Simulation summary

Compound; Symmetry; System; Method; Result
monoclinic Ge2O9Ru2; Cm; -; r²SCAN+rVV10; atomic volume 12.8 A^3/atom
orthorhombic C2NTi3; Immm; (001) face; the study of adsorption in HSE06+D4 (starting from r²SCAN's structures); "HSE06-D4 Ead of H -0.20 eV; HSE06-D4 Ead of Cl -0.89 eV; E_ads(H) − E_ads(Cl) (HSE06+D4) 0.69 eV"
tetragonal Y2Ir2Se (yttrium iridium selenide); I4/mmm; -; r²SCAN; "density 9.88 g/cm³; E_coh 6.20 eV per atom; DOS at EF 0.478 per eV per atom"
hexagonal Pt2STe3; P6_3mc; -; r²SCAN+rVV10; K0 50 GPa